DFT results

Q: What does r2SCAN give for an In atom (bonded to 5 O; 2.99 Å from the defect) at interstitial H (charge -1; as H on metal; nearest metals Zn at 1.7 Å, Zn at 1.8 Å, Zn at 2.9 Å, In at 3.0 Å and Ga at 3.6 Å) in amorphous InGaZnO4 of low density (5.24 g/cm³) (remark: not checked against measurements; a learned potential made the glass; usually not the lowest form at this charge; includes a lasting rearrangement of the glass; without the cell's charged background, about 0.2 eV higher per unit of positive charge; with the core hole its sign may differ)?
A: The In 1s binding energy shift without final-state effects, relative to the In average in the defect-free film is 0.23 eV and the initial-state In 1s core-level binding energy shift relative to the same atom in the defect-free structure is -0.07 eV.